| Crystal | Case | Method | Remark | s-orbital spin population in the atom's PAW sphere [electrons] | on-site p spin magnetisation within the PAW radius [electrons] | d-orbital spin population in the atom's PAW sphere [electrons] |
|---|---|---|---|---|---|---|
| a-InGaZnO4 at a low density of 5.53 g/cm³ | Zn atom (neighbours O at 1.85, 1.90 and 1.93 Å; nearest metal Ga at 3.01 Å; 2.41 Å from the defect) at an O vacancy with one H 2.4 Å away (charge 0; as H on metal; the missing O was bonded to 2 In and 1 Zn; the metals nearest to the vacant site are In at 1.9 Å, In at 2.3 Å, Zn at 2.4 Å, In at 3.2 Å and Zn at 3.3 Å) | HSE06 on r2SCAN geometries | a learned potential made the glass; this form is never the stable one in HSE06 | 0.001 | 0.004 | 0.003 |